Crystal	Symmetry	Case	Method	Remark	Result
pre-abstraction complex for Al(C2H5)3 + CF3 → Al(C2H4)(C2H5)2 + CHF3 (gas phase)	-	doublet spin state	r2SCAN-D4//ωB97X-D3(BJ)	not checked against measurements	enthalpy at 298 K relative to the separated reactants -11.5 kJ/mol
silicon carbide	F-43m, cubic	Ni on Si's site at the C core of the Lomer edge dislocation, Burgers vector 1/2⟨110⟩, line along ⟨110⟩, glide plane (001), core structure: 5/7 ring, one defect per 12.3 Å of line	HSE06 on r2SCAN geometries	not checked against measurements; the crystal between the cell's cores is strongly sheared	transition level above the bulk valence band (0/-1, in the bulk) 0.92 eV
amorphous In-Ga-Zn oxide (In:Ga:Zn = 2:3:1)	-	O atom (bonded to 1 In, 1 Ga and 1 Zn; 3.64 Å from the defect) at an O vacancy (charge 0; the missing O was bonded to 2 In, 1 Ga and 1 Zn; nearest metals In at 1.9 Å, Ga at 2.2 Å, Zn at 2.4 Å, In at 2.8 Å and Ga at 3.5 Å)	LAK on r2SCAN geometries	such values missed their lab check; a learned potential made the glass	quadrupole coupling C_Q of ¹⁷O 3.24 MHz
2×1-reconstructed clean Ge(001)	-	neutral Te atom on Ge's site, slab model with a 1.28 nm² lateral cell	HSE06-D3(BJ)//r2SCAN+rVV10	r2SCAN+rVV10 missed its lab check; its electronic state is in doubt; may include the trapping of the dopant's carrier	segregation energy from the ninth atomic layer to the third atomic layer (between the dimer rows) (negative if favourable) -0.87 eV; segregation energy from the ninth atomic layer to the fourth atomic layer (between the dimer rows) (negative if favourable) -0.58 eV; segregation energy from the ninth atomic layer to the sixth atomic layer (negative if favourable) -0.26 eV